Simulation summary

Calculations on indiffusion of atomic sulfur at the aluminum/scandium-terminated Al3Sc(111) surface (1.1 S atoms/nm², from the lowest-energy site within 2.15 Å below the surface to the lowest-energy site at a depth of 2.15–4.3 Å) with r2SCAN+rVV10 on rescaled rev-vdW-DF2 geometries (remark: not checked against measurements; metastable, as a structure with a displaced host atom lies over 1 eV lower; the saddle leads to a state with a displaced host atom; not the effective barrier, as the route passes a lower minimum that would trap the atom) yield a transition-state energy relative to the initial state, excluding zero-point energy of 1.30 eV.